{"formula": "cubic MgScIrPt", "sg": "F-43m", "xc": "DFT-r2SCAN", "room-temperature resistivity [μΩ-cm]": 7.0}